{"compound": "amorphous SiO2 with 4.1 OH per nm²", "system": "C atom (in a molecule with no bond to the surface; bonded to 3 H and C; C-C 1.53 Å; one of 2 alike) of intact adsorbed Zr(NEtMe)4, coverage 0.69 per nm²", "method": "PBEsol ΔSCF on r2SCAN+rVV10 geometries", "remark": "not checked against measurements; one small patch, and a learned potential made the glass; the surface is metastable, as it has a lower form; at best metastable, as a reacted form is lower", "core-level C 1s binding-energy shift (relative to C bonded to 3 H and C in gaseous Zr(NEtMe)4) [eV]": 0.53}